Simulation summary

When a C atom (in a molecule with no bond to the surface; bonded to 2 H, C and S) of intact adsorbed BuSH on SiO2(101) (α-cristobalite, single SiOH: 4.9 nm⁻²) (coverage 0.61 × 10¹⁴ cm⁻²) is calculated with r2SCAN on r2SCAN+rVV10 geometries, the Bader charge of C (ground state) is -0.11 e, the Bader charge of C (with the core hole, counting its charge) is -1.08 e and the adsorbate's gain of Bader electrons with the core hole (which overstates the charge transfer) is 0.08.